Computed values

C$_{10}$H$_{14}$O$_{4}$Pt [P$\bar{1}$] was studied in HSE06+D3, where its calculated min. direct gap equals 3.744 eV.